Simulation summary

At the r²SCAN level, the (100) facet of Sc3GeN [#127] (12.2 Å thick layer) shows a γ_surf of 1.41 J m-2. At the GGA-PBEsol level, the neutral Pt vacancy (VPt) in Ba3PtO4 [#139] (cell size N_atoms = 32) shows a calculated widest DOS gap near the Fermi level E_F of 2.031 eV and a calculated E_LUMO − E_HOMO of 0.000 eV.